DFT results

Crystal; System; Functional; Remark; High-frequency relative permittivity ε_∞ perpendicular to c; out-of-plane optical dielectric constant (parallel to c)
AlN (wurtzite), Hf content 12.5% of cation sites, compensating cation vacancies 4.17% of cation sites; stress-free, one quasi-random Al40Hf6N48 cell; DFT-r2SCAN; the same calculation in r2SCAN+rVV10 missed its lab check; 4.57; 4.78